DFT results

| Formula | Space group | Case | Method | Remark | Surface formation energy [J m⁻²] |
|---|---|---|---|---|---|
| CaNi2O4 | Pnma | (301) surface | r2SCAN meta-GGA | - | 1.43 |
| ZnCN2 | P42/mmc, no. 131 | (101) surface plane | r2SCAN+rVV10 | - | 0.66 |
| Rb3ReO5 | P-1, no. 2 | (10-1) surface plane | r2SCAN meta-GGA | - | 0.19 |
| Sn23O44 | P2/m | (100) surface | r2SCAN meta-GGA | - | 0.62 |
| K5MnZrNbO5F6 | P-421m | (110) surface | r2SCAN+U+rVV10 | may be polar | 0.84 |
| HfO2 | Pa-3 | (211) surface | r2SCAN meta-GGA | perhaps lowered by a distortion | 1.34 |
| NiPtO3 | R3c | (01-12) surface | r2SCAN meta-GGA | may be polar | 1.48 |
| VB3 | R-3m, no. 166 | (11-23) surface plane | r2SCAN meta-GGA | - | 2.50 |